DFT results

| Crystal | Symmetry | Functional | DOS within ~0.4 eV of EF [states/eV per atom] | Spin polarization ratio near the Fermi energy [%] | Highest spin moment of any atom [μ_B] |
|---|---|---|---|---|---|
| MnPtNi₂N | P4/mmm, no. 123 | hybrid DFT (HSE06) | 0.229 | -16.83 | 3.638 |